Within r2SCAN, Y3Ag3Ge2Si (P-62m) is found to have a DOS at the Fermi level of 0.10 per eV per atom.
Pt5Zn2Al (Pbam) was studied in r2SCAN, where its (ρλ)_max (worst transport axis) equals 21.5 ×10⁻¹⁶ Ω m².
GeSeF (C2/m) was studied in r²SCAN+rVV10, where its volume per atom equals 23 Å³ per atom.
Within r2SCAN, recoil-free γ-ray resonance absorption by tin-119 in hexagonal Sn$_{3}$Ti$_{5}$Se (P6$_{3}$/mcm) is found to have a Sn Mössbauer isomer shift with respect to CaSnO$_{3}$ or SnO$_{2}$ of 1.72 mm/s, a quadrupole splitting (QS) at the Sn site of -1.16 mm/s, an electric field gradient (EFG) V$_{zz}$ at tin nuclei of 13.0 ×10²¹ V/m² and a tin electric field gradient (EFG) asymmetry parameter of 0.67.
monoclinic Mo$_{5}$Nb$_{2}$Ti$_{5}$ (C2/m) was studied in r2SCAN, where its CIE L* equals 80, its a* value equals 2, its CIELAB b* (+ yellow, − blue) equals 2 and its chroma C* equals 3.
Within r²SCAN+rVV10, monoclinic ZrPbTl$_{2}$Se$_{4}$ (C2/c) is found to have a mean atoms-in-molecules (AIM) charge on Tl of 0.57 e, a mean atoms-in-molecules (AIM) charge on Pb of 0.96 e, a mean atoms-in-molecules (AIM) charge on Zr of 2.03 e and a mean atoms-in-molecules (AIM) charge on Se of -1.03 e.
Within r2SCAN, hexagonal Al$_{3}$IrLa$_{2}$ (P6$_{3}$/mmc) is found to have a mean ε2 over 800–2500 nm (interband only, no Drude term) of 26.
Within r2SCAN, orthorhombic ordered In$_{2.5}$Ga$_{0.5}$Sn (Pbam) is found to have a bandwidth of hyperbolic dispersion of 0.00 eV and a mean ε2 over 800–2500 nm (interband only, no Drude term) of 87.
Sc6NpO12 (R-3) was studied in r²SCAN+U, where its magnitude of the Np spin magnetic moment with spin-orbit coupling equals 0.96 μB and its net μ$_{spin}$ (SOC) equals 0.94 μB per formula unit.
Within r2SCAN, TaMoZn4 (F-43m) is found to have a 11 component of the elastic stiffness tensor in Voigt notation of 337 GPa, a 12 component of the elastic stiffness tensor in Voigt notation of 98.3 GPa and a 44 component of the elastic stiffness tensor in Voigt notation of 104 GPa.
Within r2SCAN, kalsilite (KAlSiO4) (P63) is found to have a mean atoms-in-molecules (AIM) charge on K of 0.88 e, a mean atoms-in-molecules (AIM) charge on Al of 2.58 e, a mean atoms-in-molecules (AIM) charge on Si of 3.34 e and a mean atoms-in-molecules (AIM) charge on O of -1.70 e.
orthorhombic AlAsO$_{4}$ (Cmmm) was studied in r2SCAN, where its 44 component of the elastic stiffness tensor in Voigt notation equals 150 GPa, its 55 component of the elastic stiffness tensor in Voigt notation equals 207 GPa and its 66 component of the elastic stiffness tensor in Voigt notation equals 82.1 GPa.
Within r²SCAN+rVV10, trigonal ZrNa$_{2}$Br$_{6}$ (P$\bar{3}$1m) is found to have a mean atoms-in-molecules (AIM) charge on Na of 0.87 e, a mean atoms-in-molecules (AIM) charge on Zr of 2.29 e and a mean atoms-in-molecules (AIM) charge on Br of -0.67 e.
Within r²SCAN+rVV10, triclinic C$_{9}$H$_{13}$Cl$_{2}$N$_{3}$O (P$\bar{1}$) is found to have a mean atoms-in-molecules (AIM) charge on C of 0.15 e, a mean atoms-in-molecules (AIM) charge on H of 0.34 e, a mean atoms-in-molecules (AIM) charge on O of -1.26 e, a mean atoms-in-molecules (AIM) charge on N of -1.00 e and a mean atoms-in-molecules (AIM) charge on Cl of -0.77 e.
Within r²SCAN+U, orthorhombic Mo$_{3}$SrBa$_{4}$O$_{12}$ (Immm) is found to have a CBM effective mass of 1.10 m_0.
rhombohedral PuSc$_{6}$O$_{12}$ (R$\bar{3}$) was studied in r2SCAN, where its magnitude of the Pu spin magnetic moment with spin-orbit coupling equals 1.83 μB and its net μ$_{spin}$ (SOC) equals 1.87 μB per formula unit.
Within r²SCAN+rVV10 shifted to the HSE06 gap, rhombohedral Bi$_{6}$GeTe$_{10}$ (R$\bar{3}$m) is found to have an ordinary refractive index at 589 nm of 7.20 and a refractive index at 589 nm for light polarized along c of 7.82.
Within r2SCAN, tetragonal Al$_{2}$Ir$_{2}$CoCrZr$_{2}$ (P$\bar{4}$m2) is found to have a DOS at the Fermi level of 0.28 per eV per atom.
trigonal InCo$_{3}$Ti$_{2}$ (P$\bar{3}$m1) was studied in r2SCAN, where its volume per atom equals 14 Å³ per atom.
Within r²SCAN+rVV10, WO2Br2 (Cc) is found to have a c-axis electron effective mass of 0.32 m_0 and an effective electron mass in the b direction of 0.58 m_0.
orthorhombic GaCu$_{2}$La$_{2}$ (Cmmm) was studied in r2SCAN, where its electric field gradient (EFG) V$_{zz}$ at lanthanum nuclei equals 7.71 ×10²¹ V/m², its lanthanum electric field gradient (EFG) asymmetry parameter equals 0.73, its abs(C$_{Q}$) for La equals 38.4 MHz, its frequency of the uppermost La NQR line equals 7.77 MHz, its electric field gradient (EFG) V$_{zz}$ at copper nuclei equals 6.60 ×10²¹ V/m² and its copper electric field gradient (EFG) asymmetry parameter equals 0.04.
Within r²SCAN+U, orthorhombic FeZnMg$_{6}$O$_{8}$ (Cmmm) is found to have a Zn 3d electron count per atom (filled states) of 9.9, an occupied Zn 3d band centre relative to the VBM of -5.94 eV, a Fe 3d electron count per atom (filled states) of 6.2, an occupied Fe 3d band centre relative to the VBM of -3.40 eV, an O 2p electron count per atom (filled states) of 5.5 and an occupied O 2p band centre relative to the VBM of -4.12 eV.
Within r2SCAN, orthorhombic GaTa$_{2}$Zr (Cmcm) is found to have an interband contribution to ε$_{2}$ at 0.5 eV of 75, an interband contribution to ε$_{2}$ at 0.75 eV of 48, an interband contribution to ε$_{2}$ at 1 eV of 32, an interband contribution to ε$_{2}$ at 1.25 eV of 27, an interband contribution to ε$_{2}$ at 1.5 eV of 22 and an interband contribution to ε$_{2}$ at 2 eV of 17.
Within r2SCAN, orthorhombic Ga$_{4}$Ni$_{3}$Ca$_{2}$ (Fmmm) is found to have a ratio of absorption cross-section to particle volume for a small sphere suspended in water at wavelengths of 400 to 700 nm of 19 μm²/μm³ and a ratio of absorption cross-section to particle volume for a small sphere suspended in water at wavelengths of 700 to 1350 nm of 4.0 μm²/μm³.